| Compound | Case | Method | Average Mn–O(hydroxide) bond length [Å] | d_avg(Mn–OH₂) [Å] | Average number of H-bonds donated to outer-shell waters | Mean count of accepted hydrogen bonds from outer-sphere water |
|---|---|---|---|---|---|---|
| [Mn(OH)2(H2O)4](aq) | octahedral, S = 5/2 | B3LYP-D4/C-PCM with 12 explicit outer waters | 2.125 | 2.298 | 8.5 | 5.5 |